DFT results

crystal  space group  functional  remark  result
DySm2Na3Se6  C2/m  r2SCAN+rVV10 shifted to the HSE06 gap  4f levels left out  onset of direct absorption at 1 per μm 3.42 eV; calculated onset above band gap 0.86 eV; onset of direct absorption at 10 per μm 3.49 eV; direct absorption at 589 nm 0.00 per μm; efficiency of an ideal solar cell 0.5 μm thick by direct absorption 1.2 %
NiCoScSi2  I-4m2  DFT (r2SCAN)  -  colour CIELAB (L*) 70; colour CIELAB (a*) 7; colour CIELAB (b*) 0.00; colour CIELAB (C*) 7